First-principles data

| Compound | Symmetry | System | Functional | Energy relative to the unstrained structure [meV atom⁻¹] | Axial stress under uniaxial loading (tensile positive) [GPa] |
|---|---|---|---|---|---|
| Ta2AlCo5 | C222, No. 21 | uniaxial strain ε = -1.2% along [100] | EAM (force field) | 1.310 | -2.702 |